Computed values

According to DFT (PBE), SrCaTi2O6 in P4/mmm (at 8 GPa) has a calculated energy band gap of 1.88 eV.